We ran r2SCAN molecular dynamics on the recoil ejection of SiF from the surface of β-Si3N4(0001) with 6.0 F and 6.0 NH per nm² (kick along the outward normal to the group SiF as a whole, which has 3 Si-N bonds to the surface and whose Si lies 1.28 Å below the highest atom, 1.50 nm² cell at 0 K, one trajectory after a recoil of 21.86 eV) and found that its force pulling the SiF back (at 5.73 fs) is 7.75 eV/Å, its force pulling the SiF back (at 11.63 fs) is 9.38 eV/Å, its force pulling the SiF back (at 19.05 fs) is 7.57 eV/Å, its force pulling the SiF back (at 27.44 fs) is 6.20 eV/Å, its force pulling the SiF back (at 37.19 fs) is 5.05 eV/Å and its force pulling the SiF back (at 52.19 fs) is 3.86 eV/Å.